DFT results

Sn3GeTe3SSe4, sheet by LDA (remark: doubtful: the cell and its end members may not have kept one structure) -> E_mix (reference: Sn3GeS4Se4 and Sn3GeTe4Se4 sheets of the same type) 0.905 meV/atom